DFT results

## RuNi8 (space group I4/mmm), (110) surface, 10.5 Å film
DFT-PBEsol results
γ_surf: 2.58 J/m^2

## PtB (space group P-3m1), (11-20) surface, 9.2 Å film
PET-OMat-S (machine-learned potential) results
γ_surf: 1.56 J/m^2

## Li2MgZnN2 (space group R3m), (11-20) slab, slab thickness = 8.7 Å
DFT (r2SCAN) results
γ_surf: 1.36 J/m^2

## Mg4Au3Ga (space group P4/mmm), (110) surface, 11.6 Å film
PBEsol+D3(BJ) results
remark: doubtful: it includes the strain energy of another functional's geometry
γ_surf: 1.40 J/m^2

## Ni2Cu3Al3 (space group P-62m), (10-10) slab, slab thickness = 5.6 Å
DFT (r2SCAN) results
γ_surf: 2.01 J/m^2

## ZrCo4P2 (space group P42/mnm), (001) slab, slab thickness = 3.5 Å
DFT (r2SCAN) results
remark: doubtful
γ_surf: 2.14 J/m^2

## FeCo4 (space group P-3m1), (10-10) slab, slab thickness = 8.5 Å
PET-OMat-S (machine-learned potential) results
γ_surf: 2.28 J/m^2

## Ti2PtSi2 (space group P4/mbm), (100) slab, slab thickness = 15.4 Å
PET-MAD-S 1.6 (machine-learned potential) results
γ_surf: 2.10 J/m^2

## ZrAg4 (space group Immm), (001) slab, slab thickness = 14.5 Å
SCAN+rVV10 results
remark: doubtful: it includes the strain energy of another functional's geometry
γ_surf: 1.19 J/m^2

## SrSeO4 (strontium selenate) (space group I41/a), (001) slab, slab thickness = 12.1 Å
HSE03 results
remark: doubtful: it includes the strain energy of another functional's geometry
γ_surf: 0.38 J/m^2

## YO2 (space group C2/m), (010) slab, slab thickness = 5.6 Å
vdW-DF2 results
remark: doubtful: it includes the strain energy of another functional's geometry
γ_surf: 1.50 J/m^2

## Cd3HgZnS5 (space group R3m), (11-20) slab, slab thickness = 6.1 Å
DFT (r2SCAN) results
γ_surf: 0.43 J/m^2